HSE06 hybrid DFT predicts that monoclinic (P21/c) ZrO2 with Y on 6.25% and Sc on 6.25% of cation sites and compensating vacancies on 3.12% of O sites (stress-free, one quasi-random Zr28Y2Sc2O62 cell) (remark: not checked against measurements) has a calculated Eg (counting any defect levels) of 5.3 eV.